Calculated properties

r²SCAN run on cubic SrF2 (space group Fm-3m), neutral Sr vacancy, Sr-rich finished: total moment difference (final − initial) = 0.0 μ_B
r2SCAN+U run on BaSrFe4O8 (space group P-31m), neutral barium vacancy, Ba-rich limit finished: total moment difference (final − initial) = 0.0 μ_B